First-principles data

| formula | system | theory | remark | result |
|---|---|---|---|---|
| a-HfO2 (6.7 OH/nm²) | reaction [C4H9S]* + Hf(MeCp)2Me2 → Me* + [C4H9S]Hf(MeCp)2Me (Hf(MeCp)2Me2 = dimethylbis(methylcyclopentadienyl)hafnium) at a full inhibitor layer of butanethiol (bound by BuSH + OH* → C4H9S* + H2O; 3.3 per nm²), 1.19 nm² supercell, gas pressure 10 Pa | transition-state theory on r²SCAN+rVV10 | not checked against measurements; an unconfirmed saddle; one patch of a glass that a learned potential made; with estimated vibrations | kB T² d ln k/dT for the reaction from the adsorbed state at 250 °C 1.42 eV; log10(ν / s⁻¹) of the reaction out of the adsorbed state at 250 °C 10.9; log10 of the forward rate constant from the adsorbed state (s⁻¹) at 250 °C -2.8; log10 of the reactive sticking coefficient at 250 °C -14.5 |
| a-SiO2 (4.1 OH/nm²) | reaction Ru(PhEt)(Et-chd) → Ru(PhEt)* + Et-chd (Ru(PhEt)(Et-chd) = (1-ethyl-1,4-cyclohexadiene)(ethylbenzene)ruthenium) at a full inhibitor layer of (dimethylamino)trimethylsilane (bound by SiMe3(NMe2) + H* → SiC3H9* + C2H7N; 2.8 per nm²), 1.45 nm² supercell, gas pressure 10 Pa | transition-state theory on HSE06-D3(BJ)//r²SCAN+rVV10 | not checked against measurements; a higher saddle may lie on the way; crowded by its periodic images; from a constrained structure, not a true saddle; one patch of a glass that a learned potential made; the constraint may raise the top; the slab has a lower form; the top is only rough; with estimated vibrations | kB T² d ln k/dT for the reaction from the adsorbed state at 250 °C 3.94 eV; log10 of the forward rate constant from the adsorbed state (s⁻¹) at 250 °C -24.8 |
| pristine W(110) | reaction Hf(OtBu)4 → C16H35HfO4* + H* (by C-H scission; Hf(OtBu)4 = tetrakis(tert-butoxo)hafnium) at a full inhibitor layer of butanal (bound by butanal → C4H7O* + ½ H2; 4.0 per nm²), 1.48 nm² supercell, gas pressure 10 Pa | transition-state theory on rev-vdW-DF2//r²SCAN+rVV10 | not checked against measurements; with estimated vibrations | kB T² d ln k/dT for the reaction from the adsorbed state at 250 °C 2.39 eV; log10 of the forward rate constant from the adsorbed state (s⁻¹) at 250 °C -13.3; log10(k_−1/s⁻¹) for the reverse step at 250 °C 7.3; log10 of the reactive sticking coefficient at 250 °C -29.4 |
| pristine Mo(110) | reaction MoO2(acac)2 → C10H13MoO6* + H* (by C-H scission; MoO2(acac)2 = bis(acetylacetonato)dioxomolybdenum) at a full inhibitor layer of acetylacetone (enol) (bound by Hacac → C5H7O2* + ½ H2; 3.3 per nm²), less one molecule per cell,, 1.54 nm² supercell, gas pressure 10 Pa | transition-state theory on optB88-vdW//r²SCAN+rVV10 | not checked against measurements; the inhibitors move aside, over an unknown barrier; with estimated vibrations | kB T² d ln k/dT for the reaction from the adsorbed state at 250 °C 0.71 eV; log10 of the forward rate constant from the adsorbed state (s⁻¹) at 250 °C 6.2; log10(k_−1/s⁻¹) for the reverse step at 250 °C 6.4; log10 of the reactive sticking coefficient at 250 °C 0.0 |
| pristine Ru(0001) | reaction Hf(MeCp)2Me(OMe) → C14H19HfO* + H* (by C-H scission; Hf(MeCp)2Me(OMe) = methoxo(methyl)bis(methylcyclopentadienyl)hafnium) at a full inhibitor layer of butanal (bound by butanal → C4H7O* + ½ H2; 3.8 per nm²), less one molecule per cell,, 1.57 nm² supercell, gas pressure 10 Pa | transition-state theory on rev-vdW-DF2//r²SCAN+rVV10 | not checked against measurements; with estimated vibrations | kB T² d ln k/dT for the reaction from the adsorbed state at 250 °C 0.84 eV; log10 of the forward rate constant from the adsorbed state (s⁻¹) at 250 °C 2.4; log10(k_−1/s⁻¹) for the reverse step at 250 °C 7.9; log10 of the reactive sticking coefficient at 250 °C -8.6 |
| a-Si3N4 surface bearing 4.3 NH2 groups and 4.3 NH groups per nm² | reaction N-H* + Hf(NMe2)4 → N-Hf(NMe2)3* + HNMe2 (Hf(NMe2)4 = tetrakis(dimethylamido)hafnium) at a full inhibitor layer of dichlorodimethylsilane (bound by SiMe2Cl2 + H* → SiC2H6Cl* + HCl; 2.6 per nm²), 1.16 nm² supercell, gas pressure 10 Pa | transition-state theory on optB88-vdW//r²SCAN+rVV10 | not checked against measurements; its edge-sharing tetrahedra may be unusually reactive; one patch of a glass that a learned potential made; the slab has a lower form; with estimated vibrations | kB T² d ln k/dT for the reaction from the adsorbed state at 250 °C 1.82 eV; log10 of the forward rate constant from the adsorbed state (s⁻¹) at 250 °C -8.9; log10 of the reactive sticking coefficient at 250 °C -19.5 |
| amorphous Al2O3 with 7.2 OH per nm² | reaction [C6H6N]* + Mo(PhEt)2 → [C6H6N]Mo(PhEt)* + PhEt (Mo(PhEt)2 = bis(ethylbenzene)molybdenum) at a full inhibitor layer of aniline (bound by aniline + OH* → C6H6N* + H2O; 4.5 per nm²), 1.11 nm² cell, gas at 10 Pa | transition-state theory on optB88-vdW//r²SCAN+rVV10 | not checked against measurements; crowded by its periodic images; from a constrained structure, not a true saddle; one patch of a glass that a learned potential made; the slab has a lower form; with estimated vibrations | kB T² d ln k/dT for the reaction from the adsorbed state at 250 °C 4.20 eV; log10 of the forward rate constant from the adsorbed state (s⁻¹) at 250 °C -28.2 |
| TiN (100), bare | reaction Si(nBu)(OH)3 → C4H11O3Si* + H* (by O-H scission, with the H going to the surface's N; Si(nBu)(OH)3 = butyltrihydroxysilane), 1.16 nm² supercell, gas pressure 10 Pa | transition-state theory on rev-vdW-DF2//r²SCAN+rVV10 | this method missed its lab check on sticking probabilities | kB T² d ln k/dT for the reaction from the adsorbed state at 250 °C 0.37 eV; log10 of the forward rate constant from the adsorbed state (s⁻¹) at 250 °C 10.8; log10(k_−1/s⁻¹) for the reverse step at 250 °C 9.3; log10 of the forward rate per site in s⁻¹ at 250 °C, ignoring the reverse reaction 4.3 |